Simulation summary

When the gas-phase dissociative ionization e⁻ + GeMeBr2 → GeMeBr + Br⁺ + 2 e⁻ is calculated with CCSD(T)//ωB97X-D3(BJ) (remark: not checked against measurements), the minimum energy thermochemically required for the reaction at 0 K is 13.67 eV.

When the gas-phase electron-impact dissociative ionization e + RhClBr₂ → RhClBr⁺ + Br + 2e is calculated with PBE0-D3(BJ)//ωB97X-D3(BJ) (remark: not checked against measurements; a ground state's spin is unsure), the minimum energy thermochemically required for the reaction at 0 K is 11.47 eV.

We ran B2GP-PLYP-D3(BJ)//ωB97X-D3(BJ) on the gas-phase electron-impact dissociative ionization e + MoCl₂Br → MoCl₂⁺ + Br + 2e (remark: not checked against measurements) and found that its minimum energy thermochemically required for the reaction at 0 K is 11.98 eV.

We ran ωB97M-V//ωB97X-D3(BJ) on the gas-phase dissociative ionization e⁻ + NiMe2 → NiMe⁺ + CH3 + 2 e⁻ (remark: not checked against measurements; a ground state's spin is unsure) and found that its minimum energy thermochemically required for the reaction at 0 K is 9.90 eV.